First-principles data

tetragonal ThGeSe in I4/mmm
functional: r2SCAN meta-GGA
reflection dip wavelength λ_dip: 650 nm
R_min at the reflectivity dip: 31 %

cubic LaUBe26 in F432
functional: r2SCAN meta-GGA
reflection dip wavelength λ_dip: 520 nm
R_min at the reflectivity dip: 45 %

trigonal CaMgAu2Al2 in P-3m1
functional: r2SCAN meta-GGA
reflection dip wavelength λ_dip: 490 nm
R_min at the reflectivity dip: 44 %

tetragonal Hf3Ru4Zn in P4/mmm
functional: r2SCAN meta-GGA
reflection dip wavelength λ_dip: 460 nm
R_min at the reflectivity dip: 45 %

monoclinic Y6As3TeS2 in C2/m
functional: r2SCAN meta-GGA
reflection dip wavelength λ_dip: 690 nm
R_min at the reflectivity dip: 5 %

tetragonal LaSc2Mg in P4mm
functional: r2SCAN meta-GGA
reflection dip wavelength λ_dip: 540 nm
R_min at the reflectivity dip: 58 %

SrCaPd2In4 in Amm2
functional: r2SCAN meta-GGA
reflection dip wavelength λ_dip: 580 nm
R_min at the reflectivity dip: 49 %

tetragonal Nb2MoB2 in P4/mbm
functional: r2SCAN meta-GGA
reflection dip wavelength λ_dip: 570 nm
R_min at the reflectivity dip: 52 %

tetragonal Ca2Cu4AuAs3 in P-4m2
functional: r2SCAN meta-GGA
reflection dip wavelength λ_dip: 500 nm
R_min at the reflectivity dip: 37 %

tetragonal YPd3Ga4 in P4/mmm
functional: r2SCAN meta-GGA
reflection dip wavelength λ_dip: 400 nm
R_min at the reflectivity dip: 46 %

Na2Cu2SnS4 in C2/m
functional: r2SCAN meta-GGA
reflection dip wavelength λ_dip: 480 nm
R_min at the reflectivity dip: 16 %

hexagonal ScPt3Ga2 in P63/mmc
functional: r2SCAN meta-GGA
reflection dip wavelength λ_dip: 520 nm
R_min at the reflectivity dip: 36 %